| Compound | Case | Functional | Remark | Ir 4f7/2 BE (vs. E<sub>F</sub>, one-point calibration to experiment) [eV] | E<sub>B</sub>(Ir 4f7/2) − E<sub>B</sub>(substrate Ir 4f7/2) [eV] |
|---|---|---|---|---|---|
| clean Ir(111) | surface Ir atom (bonded to 9 Ir, and to C and Ni of the adsorbate; 0.2 Å above the adsorbate-free surface's top heavy atom; one of 2 alike) beside the adsorbed product of the step Ni(CO)4 → Ni(CO)3* + CO*, at a coverage of 0.98/nm² | RPBE ΔSCF on r²SCAN+rVV10 geometries | its lab check passed, but had no case like this; the product may have lower forms | 60.84 | 0.03 |